Simulation summary

[DFT-PBE] AlSc₄Y₃N₈ [Pm, #6]: mean atomic volume = 12.5 Å³/atom
[DFT-PBEsol] TiWV₂O₈ [Pm, #6]: magnetic moment per atom = 0.27 μB per atom
[HSE06@PBE] beta-Ge3N4 [P63/m], +3% biaxial strain in the (0001) plane, other dimensions held: calculated energy band gap = 2.73 eV
[PET-OMat-S (machine-learned potential)] W₃CrCN₃ [P3m1, #156]: C44 = 122.4 GPa, Hill-averaged Poisson ratio = 0.284, vL (polycrystal) = 6.436 km s⁻¹, polycrystalline shear wave velocity = 3.538 km s⁻¹, ΘD (elastic) = 546.6 K
[DFT-PBEsol] SiMoN₂ [P4/mmm, #123]: mean atomic volume = 9.7 Å³/atom
[LAK] Co2Mg11 [I-43m] (remark: doubtful): DOS within ~0.4 eV of EF = 0.526 states/eV per atom
[PET-MAD-S 1.6 (machine-learned potential)] AlGaNa₆F₁₂ [R3̄m, #166]: heat of formation = -3.16 eV/atom
[PET-OMat-S (machine-learned potential)] Co3GeSnS2 [R-3m] (remark: without LO-TO splitting): highest optical phonon frequency at Γ = 411 cm-1